Simulation summary

Task: estimate the DFT-r2SCAN result for Ge1 S4 Sc2 in Ima2.
Answer: modulus of rigidity (G) 35 GPa and Young's modulus E 85 GPa